## Lu₃AlC₂F₄ [#8], on the lattice of Lu3ScC2F4
GGA-PBEsol results
lowest optical phonon at the zone centre (negative if imaginary): -204.8 cm⁻¹
mean electronic relative permittivity: 5.058
long-wavelength refractive index (mean over directions): 2.249

## Ba₃Lu₂O₇ [#139], -1% biaxial strain in the (110) plane
r²SCAN results
lowest optical phonon at the zone centre (negative if imaginary): 58.51 cm⁻¹

## HfZrMoCu [#216]
r²SCAN results
lowest optical phonon at the zone centre (negative if imaginary): 150.0 cm⁻¹
electron-phonon coupling constant λ: 0.365
electrons' mean free path at 300 K: 5.913 nm

## F [C2/m], at 1.5 GPa
optB86b-vdW results
lowest optical phonon at the zone centre (negative if imaginary): 76.90 cm⁻¹